First-principles data

We ran r2SCAN on an O atom (bonded to 3 Ga; 2.80 Å from the defect) at an O vacancy holding one H (charge +1; as H on metal; the missing O was bonded to 2 In, 1 Ga and 1 Zn; nearest metals Ga at 1.7 Å, In at 2.4 Å, Zn at 2.6 Å, In at 2.8 Å and Zn at 3.2 Å) in amorphous InGaZnO4 (remark: not checked against measurements; a learned potential made the glass; without the cell's charged background, about 0.2 eV higher per unit of positive charge; with the core hole its sign may differ) and found that its O 1s binding energy shift in the initial-state approximation, relative to the O mean in the pristine film is 0.07 eV and its initial-state O 1s core-level binding energy shift relative to the same atom in the defect-free structure is 0.02 eV.